DFT results

* AlScGe (I4/mmm): PET-OMat-S (machine-learned potential) isotropic shear modulus μ (Hill approximation) 46.13 GPa, VRH-averaged elastic modulus E 117.1 GPa, C11 141.8 GPa, C12 70.53 GPa, C13 36.92 GPa, C33 187.2 GPa
* hexagonal delafossite CuYO2: DFT (r2SCAN) calculated band gap E_g 3.01 eV; vs measured: CuYO2 (phase not stated): optical gap = 3.5 eV
* Al3Ga4MgBa2 (P-4m2): DFT (r2SCAN) density of states N(E) averaged over approximately E_F ± 0.4 eV 0.291 states/eV per atom
* PbPdF6 (R-3m): DFT (r2SCAN) cell volume per atom 13.3 Å³/atom
* MgBaNa2P2O8 (P-3), N_O center (5-fold site), on 1 of 24 sublattice sites: vdW-DF-C09 M_tot per cell 1 Bohr magnetons, highest spin magnetic moment among all atomic sites 0.762 Bohr magnetons
* MgMnBi2S4Br2 (C2/m), (110) surface, 11.1 Å film: r²SCAN+rVV10 (remark: not the ground state) highest spin magnetic moment among all atomic sites 4.500 Bohr magnetons
* La3Y5S8 (R-3m), neutral S vacancy (next to 2 La and 4 Y), 32-atom cell, from the pure elements: DFT (PBEsol) formation energy E_f 4.39 eV
* Sn5Co2Lu4 (C2/m): DFT-LDA density of states N(E) averaged over approximately E_F ± 0.4 eV 0.616 states/eV per atom
* Al7Cu5Zr (C2), V_Cu^{0} center (next to 7 Al and 3 Cu), 26-atom host supercell: DFT (r2SCAN) mean radial shift ⟨Δr⟩ of the defect's first neighbours (negative if inward) -0.040 Å, max. displacement of host atoms 0.118 Å
* Pt3TeS4Se, sheet: DFT (r2SCAN) (remark: doubtful) valence band maximum below the vacuum level 5.69 eV
* AlFeGe (I4mm), Sn_Ge center, on 1 of 9 sublattice sites: mBEEF (remark: doubtful: it includes the strain energy of another functional's geometry) ΔE_sub 1.07 eV
* Hg4SiSe6 (Cc), V_Si^{0} center, pure-element reservoirs, 44-atom supercell: rMS-RPBEl (remark: doubtful: it includes the strain energy of another functional's geometry) formation energy E_f 2.36 eV
* K4Cs2IBr5 (Cmmm): hybrid DFT (HSE06) incompressibility 12 GPa
* AlZn7 (Fm-3m), Ge_Al center, on 1 of 4 sublattice sites: r²SCAN+SOC density of states N(E) averaged over approximately E_F ± 0.4 eV 0.294 states/eV per atom
* AlPtCoTi (R3m), Sc_Ti center, on 1 of 8 sublattice sites: SOGGA11 ΔE_sub -0.01 eV
* Ti2ZrHf2S10 (C2/m): r²SCAN+D3(BJ) length of lattice vector a 30.72 Å, lattice constant b 3.552 Å, c 5.783 Å, theoretical density 4.551 g cm⁻³, mean nearest-neighbor separation 2.467 Å, lattice parameter β (conventional cell) 90.12 deg
* RbBe4As2P (C2/m): DFT (PBEsol) mixing enthalpy with respect to R-3m RbBe4P3 and R-3m RbBe4As3 4.352 meV per atom
* Al4NiIr2Ru (P4mm), V_Ir^{0} center (8-fold site), pure-element reservoirs, 32-atom supercell: TM (remark: doubtful: it includes the strain energy of another functional's geometry) formation energy E_f 2.49 eV
* MoVTi2C4 (R3m), Al_Ti center (site 1 of 2), on 1 of 8 sublattice sites: SevenNet-0 (machine-learned potential) (remark: doubtful: the cells may differ in a second way, such as a distortion that only some of them made, so their differences needn't come from the stated change) ΔE_sub 2.61 eV
* Pd5Rh(010) surface (Cmmm), 11.6 Å thick layer: SG4 E_vac − E_F 4.98 eV
* A15 AuTa3, vanadium substituting for Ta, on 1 of 24 sublattice sites: DFT (r2SCAN) density of states N(E) averaged over approximately E_F ± 0.4 eV 1.015 states/eV per atom, electron spin polarization in an energy window around E_F 5.58 %, M_tot per cell 5.329 Bohr magnetons, highest spin magnetic moment among all atomic sites 1.484 Bohr magnetons
* InAu3Mg4 (R-3m), Mn_Mg center (next to 5 Au, 3 In and 6 Mg), 25% Mn doping: mBEEF density of states N(E) averaged over approximately E_F ± 0.4 eV 0.320 states/eV per atom, electron spin polarization in an energy window around E_F -14.03 %, M_tot per cell 4.125 Bohr magnetons, highest spin magnetic moment among all atomic sites 4.115 Bohr magnetons
* InCu3Au4 (C2/m), Cu_In^{0} center, pure-element reservoirs, 32-atom supercell: DFT (PBEsol) (remark: doubtful: it relaxed to a cell whose proportions differ from the given one's by over 8%) formation energy E_f 0.46 eV
* La2ZnPtO6 (R-3), (11-20) surface, 8.5 Å film: DFT (PBEsol) surface energy per unit area 1.24 J/m²